Calculated properties

[r²SCAN] Cu substituting for Si at the coincidence interface of B20 CoSi(001) with Ta-terminated WC-type TaN(0001), one solute atom per 1.54 nm², matched at 8:21 surface cells, rotated by 0°, TaN strained by -0.5% and -1.5% (remark: not checked against measurements; an idealized interface, with no sites tried inside the TaN; r2SCAN probably overstates its magnetism; the host has moments that may be an artifact; the interface was relaxed in a higher electronic state; the conductor would break within itself first): E_seg^surf for solute left on TaN after separation (reference: substitutional site in bulk CoSi, negative if bound) = 0.46 eV
[r²SCAN] Mn substituting for Si at the coincidence interface of B20 CoSi(001) with Ti-terminated TiN(111), one solute atom per 1.15 nm², matched at 6:15 surface cells, rotated by 0°, TiN strained by 1.5% and -2.4% (remark: not checked against measurements; an idealized interface, with no sites tried inside the TiN; r2SCAN probably overstates its magnetism; the host has moments that may be an artifact; the interface was relaxed in a higher electronic state; the conductor would break within itself first): E_seg^surf for solute left on TiN after separation (reference: substitutional site in bulk CoSi, negative if bound) = 1.58 eV